MoIr2Co (Ama2, #40); PET-OMat-S (machine-learned potential); bulk modulus B: 281 GPa
C8H6Se2 (P2_1/c, #14), P = 3 GPa; GLLB-SC (remark: doubtful); conduction-band effective mass: 1.67 m_e
TaNi3 (P63/mmc); SG4; electronic DOS in a window of about ±0.2 eV centered on the Fermi energy: 0.509 states/eV per atom
Ba2PtO2F2 (I4/mmm, #139); r2SCAN; electronic DOS in a window of about ±0.2 eV centered on the Fermi energy: 0.352 states/eV per atom
SeO2 (Pmc2_1, #26), +1% (010) biaxial strain; rev-vdW-DF2 (remark: doubtful: it relaxed to a cell whose proportions differ from the given one's by over 8%); conduction-band effective mass: 0.94 m_e
IrPtNi3Al5 (P4mm), +2.4% biaxial strain in the (001) plane, other dimensions held; SevenNet-l3i5 (machine-learned potential); E_strain: 15.27 meV per atom; average of the two in-plane principal stresses (tension taken as positive): 7.490 GPa
W5VN6 (P3m1, #156); PBEsol; average volume per atom: 11.4 Å³/atom
C4H20B4Cl2N2O6 (P-1, #2), P = 1 GPa; r²SCAN+D3(BJ); average volume per atom: 8.6 Å³/atom